Computed values

When MoO2Br2 adsorbed on clean TiN(100) surface (simulation cell cross-section 1.16 nm²) is calculated with r²SCAN+rVV10, the change in the cell's dipole moment on adsorption (positive if its positive end points outward) is -0.90 e Å, the change in work function on adsorption is 1.38 eV, the zero-point correction to the adsorption energy is 0.03 eV and the harmonic entropy of adsorption (250 °C, 1 bar) is -207 J/(mol K). We ran r²SCAN on a Ga atom (with a share of the trapped electrons; neighbours O at 1.82, 1.90 and 1.91 Å; nearest metal Ga at 2.35 Å; 6.42 Å from the defect) at interstitial H (charge -1; as a hydroxyl; nearest metals Zn at 2.3 Å, Zn at 2.4 Å, Ga at 2.4 Å, Zn at 2.7 Å and Zn at 2.9 Å) in amorphous 1:3:6 indium-gallium-zinc oxide (remark: a learned potential made the glass; metals trap two of the electrons, and in HSE06 such forms are almost never as stable as charge +1) and found that its gain of s electrons in the atom's sphere (relative to the same atom without the defect) is 0.10. When K diffusing interstitially in monoclinic HfO2 (path: the lowest for long-range travel along one line, charge +1) is calculated with HSE (remark: a rival form or path lies close; not checked against measurements), the lowest principal value of the saddle's elastic dipole less the ground state's orientation average (positive if it expands the crystal) is -0.9 eV, the middle principal value of the saddle's elastic dipole less the ground state's orientation average (positive if it expands the crystal) is 16.0 eV and the highest principal value of the saddle's elastic dipole less the ground state's orientation average (positive if it expands the crystal) is 17.6 eV. We ran scalar-relativistic r²SCAN on an isolated pair of neutral Rb and Hf atoms (lowest electronic state found, spin-unrestricted) and found that its net number of unpaired spins (0.8 Å apart) is 1, its net number of unpaired spins (0.9 Å apart) is 1, its net number of unpaired spins (1 Å apart) is 1, its net number of unpaired spins (1.1 Å apart) is 1, its net number of unpaired spins (1.2 Å apart) is 1 and its net number of unpaired spins (1.3 Å apart) is 3. We ran ωB97M-V//ωB97X-D3(BJ) on the gas-phase dissociative electron attachment e⁻ + TiCp(OMe)2 → Ti(OMe)2⁻ + Cp (remark: not checked against measurements) and found that its thermochemical threshold energy at 0 K is 3.44 eV. When epsilon-CoSi (after r2SCAN structural relaxation) is calculated with LAK, the ballistic conductance per area (across the (001) plane) is 0.0573 ×10¹⁵ S/m², the ballistic conductance per area (across the (110) plane) is 0.0576 ×10¹⁵ S/m² and the ballistic conductance per area (across the (111) plane) is 0.0587 ×10¹⁵ S/m². When a free-standing (011) slab of polar orthorhombic (Pca21) ZrO2 with 8 cation layers (polar axis: c, supercell: 1×2, negative-to-positive face transfer: 1 O²⁻ per 76 Å²) is calculated with r²SCAN+rVV10 (remark: not checked against measurements), the mean bond length in cation layer 7 (counted from the polarization's positive face) is 2.141 Å and the mean bond length in cation layer 8 (counted from the polarization's positive face) is 2.072 Å. When gaseous SnMe2F2 (name: difluorodimethyltin) is calculated with ωB97M-V//ωB97X-D3(BJ), the change in the cation's energy on relaxing from the neutral's geometry is -0.76 eV.